First-principles data

HSE06 predicts that neutral antisite aluminum on the europium sublattice in trigonal Al2EuGe2 (space group P-3m1, trigonal) (periodic cell with 30 atoms) has a N(E) within ~0.4 eV of EF of 0.151 states/eV per atom, a near-EF spin polarization of 22.39 %, a total spin moment per cell of 35.29 μB and a largest local spin magnetic moment μ_spin of 6.947 μB.
optB86b-vdW predicts that a sheet of VPO5 (space group P4/nmm) (1 layer) has an IP of 7.8 eV.
HSE06 gives FeSeO4 (space group Pmn21) (remark: not the ground state) a computed band gap of 2.8 eV.
HSE06 gives a neutral aluminum-site vacancy in tetragonal Al2GaFe5 (space group I4/mmm, tetragonal) (32-atom cell, chemical potentials of the pure elements) (remark: doubtful: it includes the strain energy of another functional's geometry) a ΔEf of -0.2 eV.
PET-MAD-S 1.6 (machine-learned potential) gives substitutional boron on the zinc site in zinc metasilicate ilmenite (1 out of 8) a substitutional energy of 0.0 eV.
r2SCAN+rVV10 predicts that a neutral N interstitial in Pt2Pd3Cu (space group P4/mmm) (54-atom cell, from the pure elements) (remark: doubtful: it includes the strain energy of another functional's geometry) has a ΔEf of 1.5 eV.
HSE06+D3 predicts that a two-dimensional (2D) nanosheet of orthorhombic ordered GaSe0.5S0.5 (space group Pmn2_1, orthorhombic) (number of layers: 2) has a cleavage energy of 0.2 J m-2.
LDA predicts that the (11-20) face of trigonal SnBa2Te3 (space group P-3m1, trigonal) (9.5 Å thick film) has an IP of 4.0 eV.
PBEsol gives a neutral yttrium-site vacancy in cubic In2Y6O (space group Fm-3m, cubic) (36-atom cell, chemical potentials of the pure elements) (remark: doubtful) a ΔEf of 1.5 eV.
LDA predicts that hexagonal Ni6TiGe6 (space group P6/mmm, hexagonal) has a N(E) within ~0.4 eV of EF of 0.651 states/eV per atom, a near-EF spin polarization of -0.22 % and a largest local spin magnetic moment μ_spin of 0.073 μB.
r2SCAN predicts that Au substituting for Pd in VPdNi4 (space group F-43m) (1 in 4) has a N(E) within ~0.4 eV of EF of 0.948 states/eV per atom.
r2SCAN gives substitutional strontium on the silver site in alpha′-InAg3 (space group Pm-3m, cubic) (1 out of 24) (remark: doubtful) a substitutional energy of 0.1 eV.